DFT results

At the hybrid DFT (HSE06) level, the Te–vacancy complex (Te$_{\mathrm{As}}$–V$_{\mathrm{Ga}}$) in zinc-blende AsGa (charge -1, spin 1/2, about Cs symmetry, nucleus: As with 4 Ga at 2.45 to 2.48 Å, 4.06 Å from the atom with the most spin, mean of 2 alike) (remark: sensitive to the k-mesh; the isotropic part lacks core polarization; in a test radical the isotropic part was over 25% off the all-electron value) shows a ⁷⁵As principal hyperfine coupling constant of smallest magnitude of 1.25 MHz, a ⁷⁵As A-tensor principal value (second largest in magnitude) of 2.24 MHz and an arsenic-75 hyperfine tensor eigenvalue with the largest absolute value of 58.7 MHz.